First-principles data

Task: estimate the RPBE result for Mg at the Σ13 (31-40)[0001] symmetric tilt grain boundary in hcp Ru (one solute atom per 0.83 nm²) (remark: the same calculation in r2SCAN missed its lab check).
Answer: ΔE_seg for the most stable segregation site, bulk Ru substitutional reference (negative = attractive) -1.25 eV